DFT results

Bi2CdBa2 (Cmc21, orthorhombic); mTASK; conduction-band effective mass: 0.16 m_e
lithium niobate-type TiMgO3, (0001) in-plane biaxial strain of -2%; PBEsol; conduction-band effective mass: 1.76 m_e
ordered Mg0.5Cd0.5S (Amm2, orthorhombic); PBEsol; conduction-band effective mass: 0.22 m_e
Lu6O6SeS2 (P-31m, trigonal); r2SCAN-L; conduction-band effective mass: 0.51 m_e
2H delafossite AlAgO2, shear strain of +1.2% between the [11-20] and [1-100] directions; rMGGAC; conduction-band effective mass: 0.53 m_e
Zn4SSe3 (Amm2); AM05; conduction-band effective mass: 0.12 m_e
Ge4SSe3 (Pm); r2SCAN+rVV10; conduction-band effective mass: 0.27 m_e
Na2SiMoN4 (I-4, tetragonal), (001) in-plane biaxial strain of +1.5%; HISS; conduction-band effective mass: 1.04 m_e
PtSn4S10 (C2/m, monoclinic); r2SCAN+rVV10; conduction-band effective mass: 0.57 m_e
Cd5Mg2S7 (R3m, rhombohedral); r2SCAN; conduction-band effective mass: 0.19 m_e
Ge2S3 (Pnma, orthorhombic); r2SCAN+rVV10 (remark: doubtful); conduction-band effective mass: 0.70 m_e
α-Si3N4 (P31c), +3.6% shear strain between [0001] and [11-20]; r2SCAN; conduction-band effective mass: 0.67 m_e; vs experiment: Si3N4 (amorphous): electron mass 0.5 m_e (film, approximate value)
ordered Zr0.75Hf0.25O2 (Pmm2, orthorhombic); rev-vdW-DF2; conduction-band effective mass: 0.82 m_e
Al3K2 (I4/mmm, tetragonal); HISS+SOC; conduction-band effective mass: 0.24 m_e
Na2H2Te (C2/c, monoclinic); PBEsol (remark: doubtful); conduction-band effective mass: 0.32 m_e
AlInCu2S2Se2 (P1, triclinic), at a pressure of 3 GPa; PBEsol; conduction-band effective mass: 0.11 m_e